First-principles data

We ran HSE06 on orthorhombic NiPtTiZn (space group F222) (remark: doubtful: the average over energy may be far from the value at the Fermi level itself, and can even change the other way) and found that its density of states N(E) averaged over approximately EF ± 0.4 eV is 0.271 states/eV per atom.

When trigonal Ag2As2BaSr (space group P-3m1) (in the BaSrAg2P2 lattice) is calculated with TASK, the theoretical Eg^dir is 0.946 eV.

When tetragonal HfMg2Ta (space group P4/mmm) is calculated with r²SCAN, the volumetric mass density is 8.458 g/cm^3, the avg. NN distance rNN is 2.961 angstrom, the cell length a is 4.188 angstrom, the unit cell dimension c is 4.568 angstrom and the avg. NN distance at the Mg site (12 neighbors) is 3.053 angstrom.

We ran BEEF-vdW on orthorhombic AgAuCaMgZn (space group C222_1) and found that its volume is 23 Å^3/atom.

We ran HSE06+D3 on bcc F6Se (space group Im-3m) and found that its volumetric mass density is 2.906 g/cm^3, its avg. NN distance rNN is 1.697 angstrom and its avg. NN distance at the Se site (6 neighbors) is 1.697 angstrom.

We ran TASK on monoclinic Ge2H6NaRb (space group Pm) and found that its theoretical band gap is 4.0 eV.

We ran r2SCAN+rVV10 on Fe2CoPt6Ni3 (space group C2/m) and found that its magnetic moment per atom is 1.2 μB per atom.

When orthorhombic BrH4ILi2O2 (space group Pmm2) (ε_[001] = +0.5%, uniaxial) is calculated with LDA, the strain energy Es is 0.040 meV atom⁻¹ and the stress along the uniaxial loading direction (positive for tension) is 0.200 GPa.

When monoclinic NiPtTa10 (space group C2/m) is calculated with PBEsol, the density of states N(E) averaged over approximately EF ± 0.4 eV is 0.903 states/eV per atom, the Hill-averaged shear modulus GH is 74.19 GPa, the Hill-averaged Young's modulus is 200.2 GPa, the highest Gamma-point phonon wavenumber of the calculated cell is 191.3 cm⁻¹, the Poisson's ratio νH in the Hill approximation is 0.349 and the polycrystalline longitudinal elastic wave velocity vl is 4.344 km s⁻¹.

We ran TM on trigonal BeCd5Se2Te4 (space group P3m1) and found that its volume is 30 Å^3/atom.

We ran HSE06 on cubic NbPbRh (space group F-43m) and found that its theoretical Eg^dir is 1.653 eV.

When hexagonal CTeZr2 (space group P6_3/mmc) is calculated with PET-MAD-S 1.6 (machine-learned potential), the ΔHf is -1.1 eV per atom.

We ran r²SCAN on rhombohedral AlCdSbSe (space group R3m) (in the CdAlSbS lattice) and found that its avg. NN distance rNN is 2.509 angstrom and its average distance from the Se site to its first coordination shell is 2.391 angstrom.

When Al2BiSbO8 (space group Cmmm) is calculated with PBEsol (remark: doubtful: two programs disagree under PBEsol), the theoretical Eg^dir is 0.396 eV.

We ran optB88-vdW on 3R graphite (C) (under 4.5 GPa) (remark: doubtful: the k-mesh, or the interpolation on it, may be too coarse; without LO-TO splitting) and found that its top zone-centre optical mode is 1559 cm⁻¹. Experiment gives C (diamond, Fd-3m) at ambient pressure a highest zone-centre phonon of 1332 cm⁻¹ (single crystal, T2g, Raman).

We ran PET-OMAD-S (machine-learned potential) on tetragonal AuGaMg2Sr (space group I4mm) and found that its softest optical mode frequency at q = 0 (negative if unstable) is 76.96 cm⁻¹.